DFT results

RPBE//rev-vdW-DF2 run on decomposition of surface-bound SiHOC(CH3)(CHC(CH3)(O)) to adsorbed acetylacetonate and adsorbed SiH on ruthenium (10-11), acac: acetylacetonate finished: activation energy (Ea) relative to the adsorbed reactant state = 0.35 eV